First-principles data

1. O at the Σ9 (111)/(-1-15)[1-10] asymmetric tilt grain boundary in fcc Cu, boundary loaded with 1.0 solute atoms per nm²: RPBE (remark: the same calculation in r2SCAN missed its lab check; a lower structure may exist) solute segregation energy from its most stable site in bulk Cu to the most favourable segregation site (negative for exothermic segregation) -0.72 eV